DFT results

Within r2SCAN+SOC, In2Ga2NSb3 (space group P3m1) (+2.4% shear strain between [11-20] and [0001]) is found to have a calculated energy band gap of 0.00 eV.
VNb3Se10 (space group Pm) was studied in mTASK, where its calculated energy band gap equals 0.28 eV.